Calculated properties

At the GGA-PBEsol level, NaTaO₃ with the perovskite structure ((110) film at +2% biaxial strain, space group Pna21) (remark: not checked against measurements) shows a lowest zone-center optical phonon (20-atom cell, no LO-TO splitting) of 62 cm-1 and a highest zone-center optical phonon (20-atom cell, no LO-TO splitting) of 922 cm-1. According to GGA-PBEsol, a TiO₂/SiO₂ superlattice (anatase structure, (001) orientation) (5 and 1 cation planes in turn, stress-free, space group I-4m2) (remark: not checked against measurements; functionals give different space groups) has a lowest zone-center optical phonon (36-atom cell, no LO-TO splitting) of 35 cm-1 and a highest zone-center optical phonon (36-atom cell, no LO-TO splitting) of 836 cm-1.